DFT results

Al2 Ga2 S2 Se3 Te1 (space group P1, no. 1) by r2SCAN -> mass density 4.045 g/cm³, mean nearest-neighbor separation 2.315 Å, cell parameter a 6.659 Å, b 6.796 Å, c lattice constant 6.807 Å, mean interatomic distance between selenium and its 3 nearest neighbouring atoms 2.455 Å
SrPd2Pt2Ag (space group Imm2) by PET-OMAD-S (machine-learned potential) -> volume per atom 17.9 Å³ per atom
CsK2I3 (space group P-3m1) by DD-RSH-CAM -> calculated band-gap energy 6.41 eV
Sr2Fe2OSe2F2 (space group I4/mmm), at 12 GPa by r2SCAN -> average DOS within approximately ±0.2 eV of the Fermi level 0.244 states/eV per atom, spin polarization near the Fermi level -87.33 %, largest local magnetic moment (spin contribution) 3.389 μ_B
Ag2 Br2 Cl4 Hf1 (space group C2/m, no. 12) by r2SCAN+rVV10 (remark: doubtful) -> harmonic mean of the directional hole effective masses 1.504 m₀
Cs2 K1 Rb1 Se2 (space group P-4m2, no. 115) by HSE06 (remark: doubtful) -> harmonic mean of the directional hole effective masses 2.189 m₀
YCuSnSe2S (space group Cc), -1.2% biaxial strain in the (100) plane by r2SCAN+rVV10 -> calculated direct gap E<sub>g</sub>,dir 1.763 eV
In2 Mg6 Ru1 (space group P-62m, no. 189) by MS1 -> average DOS within approximately ±0.2 eV of the Fermi level 0.479 states/eV per atom